SiO2 on the polar faces of 4H-SiC, C atom (bonded to 1 C at 1.52 Å and 3 Si at 1.97 to 1.98 Å; 1.6 Å from the defect's centre; 3.2 Å into the 4H-SiC from the interface at the C face (000-1) of 4H-SiC) at a Si vacancy (charge +2; 3.8 Å into the 4H-SiC from the interface at the C face (000-1) of 4H-SiC) in a stack / hybrid DFT (HSE06) (remark: one small model of the interface; atoms move off their sites) / ground-state intrinsic atomic orbital (IAO) charge on the carbon atom: -0.71 e